Computed values

According to DFT (r2SCAN), Re on Si's site in ZrSiO4 (I41/amd) (remark: this charge state isn't settled) has a Re–O nearest-neighbour bond length for charge -1 of 1.90 Å and a Δr(Re) from the lattice site, q = -1 of 0.00 Å.

At the DFT (r2SCAN) level, a substitutional rhenium impurity at the scandium site in cubic scandia (Ia-3, No. 206) (lattice site of multiplicity 8 and Wyckoff letter a, bonded to 6 O, bond lengths averaging 2.12 Å) shows a Re–O nearest-neighbour bond length for charge +4 of 1.88 Å, a Δr(Re) from the lattice site, q = +4 of 0.00 Å, a Re–O nearest-neighbour bond length for charge +3 of 1.93 Å, a Δr(Re) from the lattice site, q = +3 of 0.00 Å, a Re–O nearest-neighbour bond length for charge +2 of 1.96 Å and a Δr(Re) from the lattice site, q = +2 of 0.00 Å.

According to DD-RSH-CAM, a substitutional rhenium impurity at the zirconium site in HZO (P21, No. 4) (atomically ordered alloy) has a Re–O nearest-neighbour bond length for charge -5 of 2.03 Å and a Δr(Re) from the lattice site, q = -5 of 1.01 Å.